| Compound | Space group | Functional | Bulk modulus B [GPa] |
|---|---|---|---|
| Sr3GeS4 | R3m, rhombohedral | r2SCAN+rVV10 | 47 |
| NaGaS2O8 | C2/m, monoclinic | r2SCAN+rVV10 | 56 |
| Fe2Y5Te2 | Cmcm, orthorhombic | r²SCAN | 60 |
| Ca2H3Br | P-3m1 | r²SCAN | 45 |